First-principles data

compound & case & theory & remark & result \\
\hline
amorphous InGaZnO4 with a surface OH density of 6.9 nm⁻² & In atom (in C5H8InO3; bonded to 3 O, and to 2 O of the surface) of the adsorbed product of the step O-In(acac)2* + H2O → O-In(OH)(acac)* + Hacac (earlier: In(acac)3 binds at O-H and loses acac as Hacac), at a coverage of 0.86/nm² & r2SCAN+rVV10 & one small patch, and a learned potential made the glass; the surface is metastable, as it has a lower form; the product may have lower forms & shortest In–O bond length 2.02 Å; longest In–O bond length 2.17 Å; shortest In(adsorbate)–O(surface) bond length 2.09 Å; longest adsorbate–surface In–O bond 2.16 Å; z coordinate relative to the highest non-hydrogen atom of the slab without adsorbate 1.0 Å \\
hydroxylated (111)-oriented slab of bixbyite In2O3 with 3.4 bridged OH groups per nm² & surface In atom (bonded to 5 O, and to N of the adsorbate; 1.2 Å below the adsorbate-free surface's top heavy atom) beside the adsorbed product of the step OH* + aniline → NHPh* + H2O, at a coverage of 0.56/nm² & r2SCAN+rVV10 & the product may have lower forms & shortest In–O bond length 2.13 Å; longest In–O bond length 2.36 Å; distance from surface In to the bonded N atom of the adsorbate 2.19 Å \\